First-principles data

r²SCAN gives LuMgPdPt intermetallic (space group F-43m, no. 216) a formation energy per atom of -1.00 eV/atom.
r2SCAN+D4 predicts that the tungsten molybdenum selenide WMoSe4 (space group Pmm2, no. 25) has a ρ of 7.22 g/cm3.
r2SCAN+rVV10 gives ScI3Cl2 (space group C2/m) an average volume per atom of 38.5 Å³/atom.
r2SCAN+U gives orthorhombic perovskite sodium trifluoromanganate a shear modulus of elasticity of 29 GPa and an E of 76 GPa.
r2SCAN+rVV10 predicts that NaYI3 (space group P-6c2) has an average volume per atom of 35.9 Å³/atom.
r2SCAN+rVV10 gives FO7Ta3 (space group Cmmm, no. 65) a ρ of 8.49 g/cm3, an energy relative to competing phases of -18 meV per atom and an energy of cohesion of 7.37 eV/atom.
r2SCAN+rVV10 predicts that the potassium vanadium bromide KVBr6 (space group I-4, no. 82) has a lowest optic-mode frequency ω_opt,min of 21 cm-1, a wavenumber of the highest vibrational mode at the Brillouin zone center with TO–LO splitting of 282 cm-1 and a vibrational frequency of potassium moving in phase with its own copies of 95 cm-1.
HSE predicts that K2MgO6Se2 (space group R-3m, no. 166) has a formation energy per atom of -1.59 eV/atom.
HSE gives Bi2In2Se2Te3 (space group R-3m, no. 166) a calculated energy band gap of 0.62 eV.
r²SCAN gives N3PTi (space group C2/c, no. 15) a formation energy per atom of -1.02 eV/atom.
r2SCAN+rVV10 predicts that the neodymium cobalt boride NdCo4B4 (space group P4_2/n, no. 86) (remark: 4f moments left out; the magnetic order is undecided) has a site magnetic moment (max.) of 0.17 μ_B, a magnetisation μ_0M of 0.00 T, a magnitude of the spin polarization at the Fermi level of 0.0 % and an E(lowest non-FM order) − E(FM) of 0.0 meV per magnetic atom.
r2SCAN+rVV10 gives Rb2HfSe3 (space group C2/m) a ρ of 5.38 g/cm3, an energy relative to competing phases of 43 meV per atom and an energy of cohesion of 4.27 eV/atom.
r²SCAN predicts that the thulium rhodium boride TmRh4B4 (space group P4_2/nmc, no. 137) has a ρ of 10.03 g/cm3, an energy relative to competing phases of 16 meV per atom and a D(E_F) of 0.45 per eV per atom.
Boltzmann equation in r2SCAN gives OsTe2 (osmium ditelluride) (space group Pnnm, no. 58) a direction-averaged lattice contribution to the thermal conductivity at room temperature from Boltzmann transport theory at the r2SCAN level of 30.00 W/m-K and a κ_L (r2SCAN, T = 300 K, grain size 50 nm) of 10.9 W/m-K.
DD-r2SCANH with spin-orbit coupling predicts that the cesium lithium rhenium oxide CsLiRe2O8 (space group P-3m1, no. 164) has a DD-r²SCANH E_g(min. direct) − E_g(fundamental) of 0.00 eV.
r²SCAN gives Pb2ScSbO6 (space group R3) (remark: without LO-TO splitting) a maximum zone-center phonon frequency (no LO-TO splitting) of 765 cm-1.
r2SCAN+rVV10 predicts that HgCdSiTe4 (space group I-4) has an energy relative to competing phases of 17 meV per atom.
r2SCAN+rVV10, from the Fermi surface gives CsPd5BiS2 (space group P4/mmm) a direction-averaged plasma frequency of 3.62 eV.
r²SCAN predicts that the indium gallium uranium oxide InGaUO6 (space group P312, no. 149) has a net spin moment of 0.00 Bohr magnetons per atom.
r²SCAN gives the (210) surface plane of tetragonal magnesium dihydride a surface energy of 0.68 J/m^2.
LDA gives Bi2CHf2Na2 (space group I4/mmm, no. 139) a ρ of 8.79 g/cm3 and a D(E_F) of 0.31 per eV per atom.
r2SCAN+rVV10 gives La3Pt3Bi4 intermetallic (space group I-43d, no. 220) a formation energy per atom of -1.03 eV/atom.
GGA-PBEsol gives Ru2ZrGa (space group Fm-3m) a logarithmically averaged phonon energy ħω_log of 17.8 meV, a defect-free London length λ_L of 50 nm, a clean-limit coherence length of 582 nm and an electron–phonon coupling constant times mean square phonon energy of 168 meV².
PBEsol, quasi-harmonic to first order gives HoPd4Ge3 (space group P4/mmm) a PBEsol coefficient of linear thermal expansion (CLTE) at room temperature, averaged over the three axes of 13.2 ×10⁻⁶ K⁻¹, a linear thermal expansivity α averaged from 300 K to 1000 K using the PBEsol functional of 13.7 ×10⁻⁶ K⁻¹, a mode-averaged Grüneisen parameter at room temperature calculated with the PBEsol functional of 2.23 and a thermal pressure coefficient αK_T at room temperature (PBEsol) of 5.24 MPa/K.
HSE predicts that AsMg3NaSi (space group P4/nmm, no. 129) has a calculated energy band gap of 1.10 eV.
LDA gives Sc2Au intermetallic (space group I4/mmm, no. 139) a ρ of 7.99 g/cm3 and a D(E_F) of 1.18 per eV per atom.
r2SCAN+D4 predicts that the lutetium bismuth oxide LuBiO3 (space group R3c, no. 161) has a calculated smallest valence-to-conduction band separation at the same k-point of 3.67 eV.
r2SCAN+rVV10 predicts that the barium iridium arsenide BaIrAs (space group P2_13, no. 198) has a net spin moment of 0.00 Bohr magnetons per atom.
phonons at Γ and the response to a field (r2SCAN+rVV10) gives defect chalcopyrite HgIn2Te4 an AMSET input static dielectric constant ε_0 of 13.9 and an effective polar-mode energy E_po of 15 meV.
r²SCAN predicts that Li12CaHg intermetallic (space group Fm-3c, no. 226) has a solar-weighted absorptance of a planar surface of 10 %, a negative of the ratio of the real to the imaginary part of the permittivity at 555 nm of 7.32, a reflectivity at 555 nm of 92 %, a light transmittance τ_v of a layer of thickness 10 nm under daylight illumination of 69 %, a 555 nm reflectivity contrast between light polarizations of 0 points and a ratio of the second-largest to the largest principal plasma energy of 1.
r²SCAN predicts that CuSeTe (space group P3m1, no. 156) has a formation energy per atom of -0.01 eV/atom.
r²SCAN gives SnSe (space group C2/m) a CBM effective mass of 0.23 mₑ.